Relaxed structures from a DFT study of As at the Σ3 (110) twist grain boundary in bcc Mo

They can include metastable forms and reference structures, such as a clean host or a free molecule. Learned potentials proposed many of the starting structures, and made any amorphous part.

A periodic cell (1 As and 155 Mo atoms), relaxed in r2SCAN with the first 24 atoms held:
156
Lattice="7.7178 5.4573 0 -7.7178 5.4573 0 -1.2939 -1.0299 29.1011" pbc="T T T"
Mo -3.859 4.106 0.008
Mo 3.859 4.106 0.008
Mo -3.859 6.834 0.008
Mo 3.859 6.834 0.008
Mo -1.278 2.285 0.075
Mo 1.276 3.164 0.08
Mo -1.278 5.014 0.075
Mo 6.44 5.014 0.075
Mo -6.442 5.892 0.08
Mo 1.276 5.893 0.08
Mo -1.278 7.742 0.075
Mo 1.276 8.621 0.08
Mo -3.873 1.317 26.81
Mo 1.288 2.204 26.816
Mo -3.873 4.046 26.81
Mo 3.845 4.046 26.81
Mo -6.43 4.932 26.816
Mo 1.288 4.933 26.816
Mo -3.873 6.774 26.81
Mo 1.288 7.661 26.816
Mo -1.293 0.379 26.88
Mo -1.293 3.108 26.88
Mo -1.293 5.836 26.88
Mo -1.293 8.565 26.88
Mo -0.001 1.368 2.288
Mo 2.574 2.283 2.273
Mo -2.574 3.188 2.274
Mo -0.001 4.097 2.286
Mo -5.144 5.012 2.273
Mo 2.573 5.012 2.273
Mo -2.575 5.916 2.274
Mo 5.143 5.916 2.273
Mo 0 6.825 2.286
Mo 2.574 7.741 2.274
Mo -2.574 8.645 2.273
Mo -0.001 9.554 2.286
Mo -1.289 2.289 4.502
Mo 1.287 3.193 4.503
Mo -3.86 4.105 4.497
Mo 3.858 4.105 4.498
Mo -1.288 5.018 4.503
Mo 6.429 5.017 4.503
Mo -6.431 5.921 4.502
Mo 1.286 5.921 4.501
Mo -3.86 6.833 4.497
Mo 3.858 6.833 4.497
Mo -1.288 7.747 4.502
Mo 1.287 8.65 4.502
Mo -0.002 1.383 6.732
Mo 2.574 2.291 6.733
Mo -2.578 3.204 6.733
Mo -0.002 4.112 6.732
Mo -5.144 5.02 6.735
Mo 2.574 5.022 6.733
Mo -2.576 5.933 6.729
Mo 5.141 5.932 6.731
Mo -0.002 6.841 6.734
Mo 2.572 7.747 6.732
Mo -2.578 8.659 6.731
Mo -0.002 9.569 6.732
Mo -1.288 2.301 8.963
Mo 1.284 3.207 8.957
Mo -3.862 4.117 8.959
Mo 3.856 4.118 8.968
Mo -1.293 5.029 8.964
Mo 6.429 5.029 8.961
Mo -6.434 5.934 8.961
Mo 1.284 5.934 8.961
Mo -3.864 6.844 8.97
Mo 3.857 6.85 8.97
Mo -1.289 7.761 8.963
Mo 1.286 8.665 8.964
Mo -0.002 1.399 11.166
Mo 2.571 2.299 11.184
Mo -2.578 3.208 11.197
Mo -0.008 4.125 11.176
Mo -5.15 5.034 11.199
Mo 2.567 5.032 11.187
Mo -2.58 5.939 11.187
Mo 5.14 5.944 11.19
Mo -0.004 6.856 11.178
Mo 2.569 7.761 11.191
Mo -2.573 8.673 11.191
Mo -0.002 9.589 11.187
Mo -1.262 2.321 13.402
Mo 1.284 3.232 13.368
Mo -3.865 4.102 13.446
Mo 3.853 4.102 13.429
Mo -1.283 5.059 13.383
Mo 6.422 5.063 13.387
Mo 1.273 5.943 13.389
Mo -6.452 5.959 13.411
Mo -3.863 6.834 13.44
Mo 3.849 6.831 13.444
Mo -1.286 7.785 13.383
Mo 1.268 8.672 13.396
As -0.016 1.299 15.677
Mo 2.557 3.067 15.733
Mo -0.005 4.027 15.686
Mo -2.599 4.918 15.742
Mo 5.111 4.89 15.733
Mo 2.565 5.806 15.745
Mo -0.013 6.756 15.683
Mo -2.595 7.636 15.735
Mo -0.021 9.483 15.693
Mo -2.603 2.185 15.752
Mo -5.146 3.059 15.755
Mo -5.136 5.789 15.77
Mo -1.3 0.369 17.943
Mo 1.273 2.179 17.949
Mo -1.299 3.093 17.945
Mo 3.844 3.998 17.947
Mo -6.442 4.913 17.95
Mo 1.266 4.922 17.938
Mo -1.3 5.827 17.941
Mo 1.272 7.641 17.944
Mo -1.293 8.543 17.939
Mo -3.868 3.996 17.955
Mo -3.867 6.727 17.956
Mo 3.844 6.727 17.955
Mo -0.012 1.28 20.163
Mo -2.584 2.192 20.169
Mo -5.162 3.102 20.157
Mo 2.56 3.097 20.16
Mo -0.009 4.011 20.158
Mo -2.575 4.915 20.157
Mo 5.136 4.92 20.161
Mo -5.152 5.825 20.168
Mo 2.562 5.825 20.163
Mo -0.012 6.738 20.159
Mo -2.582 7.652 20.163
Mo -0.015 9.467 20.159
Mo -1.294 0.377 22.399
Mo -3.866 1.288 22.388
Mo 1.273 2.193 22.394
Mo -1.295 3.106 22.4
Mo -3.867 4.018 22.394
Mo 3.85 4.019 22.401
Mo -6.445 4.922 22.395
Mo 1.275 4.92 22.391
Mo -1.295 5.834 22.397
Mo -3.868 6.749 22.389
Mo 1.273 7.652 22.393
Mo -1.297 8.565 22.396
Mo -0.009 1.297 24.616
Mo -2.578 2.199 24.618
Mo -5.154 3.113 24.603
Mo 2.565 3.115 24.604
Mo -7.727 4.026 24.619
Mo -0.011 4.026 24.618
Mo -2.579 4.929 24.616
Mo 5.139 4.928 24.615
Mo -5.154 5.844 24.606
Mo 2.562 5.846 24.609
Mo -0.01 6.754 24.616
Mo -2.576 7.655 24.62

A periodic cell (1 As and 155 Mo atoms), relaxed in r2SCAN with the first 24 atoms held:
156
Lattice="7.7178 5.4573 0 -7.7178 5.4573 0 -1.2939 -1.0299 29.1011" pbc="T T T"
Mo -3.859 4.106 0.008
Mo 3.859 4.106 0.008
Mo -3.859 6.834 0.008
Mo 3.859 6.834 0.008
Mo -1.278 2.285 0.075
Mo 1.276 3.164 0.08
Mo -1.278 5.014 0.075
Mo 6.44 5.014 0.075
Mo -6.442 5.892 0.08
Mo 1.276 5.893 0.08
Mo -1.278 7.742 0.075
Mo 1.276 8.621 0.08
Mo -3.873 1.317 26.81
Mo 1.288 2.204 26.816
Mo -3.873 4.046 26.81
Mo 3.845 4.046 26.81
Mo -6.43 4.932 26.816
Mo 1.288 4.933 26.816
Mo -3.873 6.774 26.81
Mo 1.288 7.661 26.816
Mo -1.293 0.379 26.88
Mo -1.293 3.108 26.88
Mo -1.293 5.836 26.88
Mo -1.293 8.565 26.88
Mo 0 1.361 2.289
Mo 2.575 2.276 2.274
Mo -2.575 3.181 2.277
Mo 0 4.09 2.287
Mo -5.142 5.004 2.277
Mo 2.575 5.005 2.276
Mo -2.572 5.911 2.27
Mo 5.143 5.909 2.274
Mo 0 6.819 2.289
Mo 2.573 7.731 2.27
Mo -2.574 8.637 2.276
Mo 0 9.548 2.287
Mo -1.287 2.274 4.504
Mo 1.287 3.179 4.503
Mo -3.859 4.092 4.487
Mo 3.858 4.092 4.5
Mo -1.289 5.001 4.508
Mo 6.43 5.004 4.504
Mo -6.431 5.909 4.503
Mo 1.288 5.907 4.504
Mo -3.861 6.819 4.503
Mo 3.86 6.821 4.503
Mo -1.288 7.733 4.505
Mo 1.289 8.639 4.506
Mo -0.001 1.362 6.731
Mo 2.576 2.274 6.731
Mo -2.576 3.183 6.741
Mo -0.003 4.091 6.729
Mo -5.144 4.999 6.742
Mo 2.568 4.992 6.743
Mo -2.579 5.909 6.733
Mo 5.14 5.909 6.729
Mo -0.001 6.82 6.731
Mo 2.576 7.73 6.734
Mo -2.57 8.648 6.741
Mo 0.001 9.549 6.729
Mo -1.303 2.271 8.944
Mo -6.418 5.91 8.942
Mo 1.286 3.177 8.97
Mo -3.86 4.091 8.964
Mo 3.858 4.091 8.962
Mo -1.288 5.011 8.96
Mo 6.428 5.005 8.97
Mo 1.287 5.912 8.959
Mo -3.856 6.819 8.963
Mo 3.854 6.82 8.963
Mo -1.29 7.728 8.959
Mo 1.285 8.629 8.959
As -0.002 1.364 11.19
Mo 2.595 2.28 11.176
Mo -2.583 3.184 11.184
Mo -0.014 4.108 11.164
Mo -5.138 4.996 11.185
Mo 2.576 5.01 11.187
Mo -2.572 5.917 11.188
Mo 5.121 5.9 11.178
Mo -0.002 6.821 11.173
Mo 2.569 7.721 11.188
Mo -2.58 8.628 11.187
Mo 0.01 9.535 11.164
Mo 6.45 5.047 13.349
Mo -1.296 2.292 13.385
Mo 1.266 3.14 13.354
Mo -1.274 5.024 13.375
Mo -6.424 5.897 13.389
Mo 1.278 5.893 13.386
Mo -3.856 6.802 13.447
Mo 3.853 6.812 13.449
Mo -1.279 7.753 13.382
Mo 1.273 8.622 13.38
Mo -3.86 4.078 13.461
Mo 3.856 4.078 13.453
Mo -0.001 1.315 15.676
Mo -2.582 2.229 15.735
Mo -5.143 3.106 15.747
Mo 2.569 3.115 15.724
Mo -0.001 4.039 15.673
Mo -2.58 4.949 15.739
Mo 5.146 4.943 15.715
Mo -5.142 5.829 15.739
Mo -0.003 6.773 15.678
Mo -2.59 7.673 15.747
Mo -0.004 9.507 15.674
Mo 2.585 5.842 15.754
Mo -1.291 0.394 17.933
Mo 1.284 2.214 17.932
Mo -1.286 3.119 17.939
Mo -3.861 4.031 17.948
Mo 3.857 4.03 17.945
Mo -6.439 4.947 17.939
Mo 1.28 4.943 17.937
Mo -1.287 5.848 17.939
Mo -3.86 6.763 17.949
Mo 3.857 6.754 17.949
Mo 1.28 7.675 17.939
Mo -1.287 8.58 17.937
Mo -0.004 1.303 20.155
Mo -2.573 2.216 20.162
Mo -5.15 3.119 20.16
Mo 2.567 3.12 20.161
Mo -0.003 4.032 20.154
Mo -2.574 4.944 20.161
Mo 5.145 4.943 20.161
Mo -5.15 5.848 20.161
Mo 2.568 5.848 20.159
Mo -0.005 6.761 20.154
Mo -2.574 7.672 20.16
Mo -0.006 9.49 20.154
Mo -1.29 0.392 22.398
Mo -3.862 1.305 22.392
Mo 1.278 2.209 22.392
Mo -1.29 3.12 22.398
Mo -3.862 4.034 22.393
Mo 3.856 4.034 22.39
Mo -6.439 4.938 22.392
Mo 1.278 4.937 22.392
Mo -1.29 5.85 22.398
Mo -3.863 6.763 22.392
Mo 1.279 7.666 22.391
Mo -1.29 8.578 22.398
Mo -0.007 1.304 24.616
Mo -2.575 2.208 24.616
Mo -5.152 3.122 24.605
Mo 2.566 3.123 24.605
Mo -7.725 4.033 24.616
Mo -0.007 4.033 24.616
Mo -2.576 4.936 24.616
Mo 5.142 4.936 24.616
Mo -5.152 5.851 24.605
Mo 2.566 5.851 24.604
Mo -0.007 6.762 24.616
Mo -2.576 7.666 24.616

A slab (1 As and 156 Mo atoms), relaxed in r2SCAN with the first 24 atoms held:
157
Lattice="7.7178 5.4573 0 -7.7178 5.4573 0 0 0 39.62" pbc="T T F"
Mo 1.286 2.173 17.513
Mo -3.873 4.019 17.513
Mo 3.845 4.019 17.513
Mo -6.432 4.901 17.513
Mo 1.286 4.902 17.513
Mo -3.873 6.747 17.513
Mo 3.845 6.748 17.513
Mo 1.286 7.63 17.513
Mo -1.294 3.096 17.575
Mo -1.294 5.824 17.575
Mo 6.424 5.825 17.575
Mo -1.294 8.553 17.575
Mo 2.565 3.096 19.814
Mo -5.153 5.824 19.814
Mo 2.565 5.825 19.814
Mo 2.565 8.553 19.814
Mo -0.017 2.171 19.882
Mo -2.57 4.021 19.882
Mo 5.148 4.021 19.882
Mo -0.017 4.9 19.882
Mo -2.57 6.75 19.882
Mo 5.148 6.75 19.882
Mo -0.017 7.628 19.882
Mo -0.017 10.357 19.882
Mo -0.008 1.278 6.502
Mo -2.579 2.184 6.502
Mo 2.565 3.096 6.502
Mo -0.008 4.007 6.502
Mo -2.579 4.913 6.502
Mo 5.138 4.913 6.502
Mo -5.152 5.824 6.502
Mo 2.565 5.824 6.502
Mo -0.008 6.735 6.502
Mo -2.579 7.642 6.502
Mo 2.565 8.553 6.502
Mo -0.008 9.464 6.502
Mo 1.279 2.186 8.62
Mo -1.293 3.096 8.622
Mo -3.866 4.005 8.62
Mo 3.852 4.005 8.62
Mo -6.439 4.915 8.62
Mo 1.279 4.915 8.62
Mo -1.293 5.824 8.622
Mo 6.424 5.824 8.622
Mo -3.866 6.734 8.62
Mo 3.852 6.734 8.62
Mo 1.279 7.643 8.62
Mo -1.293 8.553 8.622
Mo -0.008 1.276 10.859
Mo -2.579 2.186 10.859
Mo 2.565 3.096 10.86
Mo -0.008 4.005 10.859
Mo -2.579 4.915 10.859
Mo 5.139 4.915 10.859
Mo -5.152 5.824 10.86
Mo 2.565 5.824 10.86
Mo -0.008 6.734 10.859
Mo -2.579 7.644 10.859
Mo 2.565 8.553 10.86
Mo -0.008 9.462 10.859
Mo 1.277 2.183 13.091
Mo -1.293 3.096 13.098
Mo -3.865 4.008 13.091
Mo 3.853 4.008 13.091
Mo -6.44 4.912 13.091
Mo 1.277 4.912 13.091
Mo -1.294 5.824 13.098
Mo 6.424 5.824 13.098
Mo -3.864 6.737 13.091
Mo 3.853 6.737 13.091
Mo 1.277 7.641 13.091
Mo -1.294 8.553 13.098
Mo -0.009 1.279 15.316
Mo -2.578 2.184 15.316
Mo 2.565 3.096 15.305
Mo -0.009 4.008 15.316
Mo -2.578 4.913 15.316
Mo 5.14 4.913 15.316
Mo -5.152 5.825 15.305
Mo 2.565 5.824 15.305
Mo -0.009 6.736 15.316
Mo -2.578 7.641 15.316
Mo 2.565 8.553 15.305
Mo -0.009 9.465 15.316
Mo 1.281 1.279 22.078
Mo -1.293 3.096 22.091
Mo 1.281 4.008 22.078
Mo -3.869 4.913 22.079
Mo 3.85 4.913 22.078
Mo -1.294 5.825 22.087
Mo 6.424 5.825 22.088
Mo 1.282 6.736 22.079
Mo -3.868 7.642 22.078
Mo 3.85 7.642 22.077
Mo -1.294 8.553 22.091
Mo 1.281 9.465 22.077
Mo -0.005 2.184 24.303
Mo 2.565 3.096 24.298
Mo -2.581 4.009 24.304
Mo 5.136 4.008 24.303
Mo -0.005 4.913 24.307
Mo -5.152 5.824 24.298
Mo 2.565 5.826 24.298
Mo -2.582 6.736 24.307
Mo 5.136 6.737 24.307
Mo -0.007 7.64 24.305
Mo 2.565 8.553 24.301
Mo -0.005 10.37 24.307
Mo 1.283 1.279 26.536
Mo -1.295 3.097 26.537
Mo 1.278 4.007 26.531
Mo -3.867 4.914 26.537
Mo 3.848 4.914 26.536
Mo -1.294 5.825 26.535
Mo 6.424 5.825 26.529
Mo 1.28 6.735 26.537
Mo -3.865 7.643 26.531
Mo 3.851 7.648 26.532
Mo -1.292 8.552 26.537
Mo 1.28 9.459 26.532
Mo -0.014 2.18 28.754
Mo 2.565 3.096 28.768
Mo -2.579 4.007 28.77
Mo 5.145 4.013 28.754
Mo -0.007 4.917 28.766
Mo -5.157 5.813 28.756
Mo 2.57 5.836 28.756
Mo -2.58 6.733 28.766
Mo 5.139 6.737 28.765
Mo -0.008 7.642 28.77
Mo 2.565 8.553 28.768
Mo -0.008 10.37 28.765
Mo 1.273 1.266 31.003
Mo -1.286 3.102 31.016
Mo 1.293 3.996 30.966
Mo -3.867 4.921 31.022
Mo 3.858 4.926 31.003
Mo -1.294 5.825 31.01
Mo 6.424 5.825 31.001
Mo 1.28 6.729 31.022
Mo -3.88 7.653 30.966
Mo 3.858 7.659 31.013
Mo -1.302 8.548 31.016
Mo 1.272 9.447 31.013
Mo -0.007 2.176 33.128
Mo 2.565 3.096 33.09
Mo 5.138 4.016 33.128
Mo -5.163 5.819 33.127
Mo 2.575 5.831 33.127
Mo 5.151 6.765 33.127
Mo 2.565 8.553 33.143
Mo -0.021 10.342 33.126
Mo -2.572 4.019 33.216
Mo 0.063 4.864 33.157
Mo -2.649 6.788 33.157
Mo -0.017 7.629 33.215
As -1.301 5.815 35.005

A slab (1 As and 155 Mo atoms), relaxed in r2SCAN with the first 24 atoms held:
156
Lattice="7.7178 5.4573 0 -7.7178 5.4573 0 0 0 39.62" pbc="T T F"
Mo 1.286 2.173 17.513
Mo -3.873 4.019 17.513
Mo 3.845 4.019 17.513
Mo -6.432 4.901 17.513
Mo 1.286 4.902 17.513
Mo -3.873 6.747 17.513
Mo 3.845 6.748 17.513
Mo 1.286 7.63 17.513
Mo -1.294 3.096 17.575
Mo -1.294 5.824 17.575
Mo 6.424 5.825 17.575
Mo -1.294 8.553 17.575
Mo 2.565 3.096 19.814
Mo -5.153 5.824 19.814
Mo 2.565 5.825 19.814
Mo 2.565 8.553 19.814
Mo -0.017 2.171 19.882
Mo -2.57 4.021 19.882
Mo 5.148 4.021 19.882
Mo -0.017 4.9 19.882
Mo -2.57 6.75 19.882
Mo 5.148 6.75 19.882
Mo -0.017 7.628 19.882
Mo -0.017 10.357 19.882
Mo -0.008 1.278 6.5
Mo -2.579 2.185 6.501
Mo 2.565 3.096 6.501
Mo -0.008 4.007 6.501
Mo -2.579 4.913 6.5
Mo 5.138 4.913 6.5
Mo -5.152 5.824 6.501
Mo 2.565 5.824 6.501
Mo -0.008 6.736 6.5
Mo -2.579 7.642 6.501
Mo 2.565 8.553 6.501
Mo -0.008 9.464 6.501
Mo 1.279 2.186 8.619
Mo -1.294 3.096 8.621
Mo -3.866 4.005 8.619
Mo 3.852 4.005 8.619
Mo -6.439 4.915 8.619
Mo 1.279 4.915 8.619
Mo -1.293 5.824 8.621
Mo 6.424 5.824 8.621
Mo -3.866 6.734 8.619
Mo 3.852 6.734 8.619
Mo 1.279 7.644 8.619
Mo -1.294 8.553 8.621
Mo -0.008 1.276 10.858
Mo -2.579 2.187 10.858
Mo 2.565 3.096 10.859
Mo -0.008 4.005 10.858
Mo -2.579 4.915 10.858
Mo 5.139 4.915 10.858
Mo -5.152 5.824 10.859
Mo 2.565 5.824 10.859
Mo -0.008 6.734 10.858
Mo -2.579 7.644 10.858
Mo 2.565 8.553 10.859
Mo -0.008 9.462 10.858
Mo 1.278 2.183 13.091
Mo -1.294 3.096 13.097
Mo -3.864 4.008 13.091
Mo 3.853 4.008 13.091
Mo -6.44 4.912 13.091
Mo 1.277 4.912 13.091
Mo -1.293 5.825 13.097
Mo 6.424 5.824 13.097
Mo -3.864 6.737 13.091
Mo 3.853 6.737 13.091
Mo 1.277 7.641 13.091
Mo -1.294 8.553 13.097
Mo -0.009 1.279 15.316
Mo -2.578 2.184 15.316
Mo 2.566 3.096 15.304
Mo -0.009 4.008 15.316
Mo -2.578 4.913 15.316
Mo 5.14 4.913 15.316
Mo -5.153 5.825 15.305
Mo 2.566 5.824 15.305
Mo -0.009 6.737 15.316
Mo -2.578 7.641 15.316
Mo 2.565 8.553 15.305
Mo -0.009 9.465 15.316
Mo 1.282 1.279 22.08
Mo -1.294 3.096 22.094
Mo 1.28 4.007 22.076
Mo -3.869 4.912 22.081
Mo 3.849 4.913 22.081
Mo -1.293 5.826 22.087
Mo 6.424 5.825 22.087
Mo 1.282 6.737 22.082
Mo -3.868 7.641 22.078
Mo 3.85 7.641 22.077
Mo -1.294 8.554 22.092
Mo 1.281 9.465 22.076
Mo -0.006 2.184 24.306
Mo 2.566 3.097 24.303
Mo -2.579 4.012 24.3
Mo 5.136 4.009 24.305
Mo -0.006 4.913 24.31
Mo -5.153 5.825 24.299
Mo 2.563 5.821 24.294
Mo -2.583 6.737 24.308
Mo 5.135 6.737 24.31
Mo -0.006 7.641 24.306
Mo 2.566 8.553 24.304
Mo -0.006 10.37 24.308
Mo 1.28 1.276 26.535
Mo -1.296 3.094 26.541
Mo 1.281 4.006 26.535
Mo -3.869 4.914 26.541
Mo 3.851 4.919 26.542
Mo -1.295 5.824 26.536
Mo 6.425 5.824 26.535
Mo 1.282 6.736 26.54
Mo -3.868 7.645 26.533
Mo 3.85 7.645 26.522
Mo -1.294 8.554 26.536
Mo 1.278 9.464 26.535
Mo -0.01 2.189 28.759
Mo 2.56 3.09 28.774
Mo -2.584 4.002 28.765
Mo 5.135 4.003 28.758
Mo -0.008 4.915 28.766
Mo -5.151 5.828 28.756
Mo 2.568 5.828 28.764
Mo -2.575 6.741 28.775
Mo 5.137 6.737 28.769
Mo -0.007 7.641 28.76
Mo 2.564 8.552 28.768
Mo -0.009 10.373 28.756
Mo 1.269 1.262 31.007
Mo -1.285 3.105 31.015
Mo 1.276 4.006 31.012
Mo -3.862 4.923 31.007
Mo 3.845 4.907 31.007
Mo -1.292 5.825 31.011
Mo 6.413 5.827 30.976
Mo 1.269 6.726 31.015
Mo -3.867 7.644 31.003
Mo 3.851 7.644 31.026
Mo -1.285 8.57 31.008
Mo 1.288 9.461 30.977
Mo -0.004 2.182 33.096
Mo 2.576 3.118 33.14
Mo -2.566 4.029 33.131
Mo 5.123 3.988 33.102
Mo -5.14 5.844 33.102
Mo 2.55 5.803 33.132
Mo -2.594 6.715 33.14
Mo 5.112 6.753 33.133
Mo -0.012 7.647 33.096
Mo 2.588 8.537 33.134
Mo -0.008 4.915 33.16
As -0.008 10.372 33.305
